r²SCAN run on diamond cubic Si [Fd-3m], interstitial C, charge 0, C2v symmetry, local vibrational mode: the highest of 2 finished: harmonic vibrational wavenumber = 946 cm⁻¹, harmonic wavenumber for a supercell of 64 lattice sites with single-k-point sampling = 964 cm⁻¹, harmonic frequency with ¹³C substituted for ¹²C at the defect C atom = 915 cm⁻¹
GGA-PBEsol run on (101) facet of SiO2 (α-cristobalite) terminated by NH2 at an areal density of 4.9 nm⁻², band of the scissor of NH2 bonded to Si (one mode per cell) at the reacting site after the step N-H* + Hf(NEtMe)4 → N-Hf(NEtMe)3* + HNEtMe, supercell cross-section 1.6 nm² (remark: such values missed their lab check in r2SCAN+rVV10; one of several forms of this termination; the product may have lower forms) finished: ω_harm = 1499 cm⁻¹